{"formula": "α-cristobalite SiO2(101) with 4.9 Q³ silanols/nm²", "case": "surface O atom (bonded to H and Si, and to Hf of the adsorbate; level with the adsorbate-free surface's top heavy atom) beside the adsorbed product of the step O-Hf(NEt2)3* + NH3 → O-Hf(NH2)(NEt2)2* + HNEt2 (earlier: Hf(NEt2)4 binds at O-H and loses NEt2 as HNEt2), coverage 0.61 per nm²", "xc": "HSE06 ΔSCF on r2SCAN+rVV10 geometries", "remark": "its lab check passed, but had no case like this; the product may have lower forms", "O 1s BE (vs. E_vac of the adsorbate-free surface, one-point calibration to experiment) [eV]": 538.87, "O 1s BE shift from the substrate signal [eV]": 0.92}
{"formula": "amorphous HfO2 with 6.7 OH groups/nm²", "case": "surface O atom (bonded to H and Hf, and to Sn of the adsorbate; donating an H bond to O; level with the adsorbate-free surface's top heavy atom) beside intact adsorbed Sn(NMe2)4, coverage 0.84 per nm²", "xc": "PBEsol ΔSCF on r2SCAN+rVV10 geometries", "remark": "its lab check passed, but had no case like this; one small patch, and a learned potential made the glass; at best metastable, as a reacted form is lower; a bond of the surface opens", "O 1s BE (vs. E_vac of the adsorbate-free surface, one-point calibration to experiment) [eV]": 535.59, "O 1s BE shift from the substrate signal [eV]": 1.08}
{"formula": "amorphous Al2O3 with 7.2 OH groups/nm²", "case": "surface O atom (bonded to 2 Al, and to C of the adsorbate; 1.9 Å below the adsorbate-free surface's top heavy atom) beside intact adsorbed CF2, coverage 0.90 per nm²", "xc": "HSE06 ΔSCF on r2SCAN+rVV10 geometries", "remark": "its lab check passed, but had no case like this; one small patch, and a learned potential made the glass; the surface is metastable, as it has a lower form; at best metastable, as a reacted form is lower; a bond of the surface opens", "O 1s BE (vs. E_vac of the adsorbate-free surface, one-point calibration to experiment) [eV]": 537.30, "O 1s BE shift from the substrate signal [eV]": 1.31}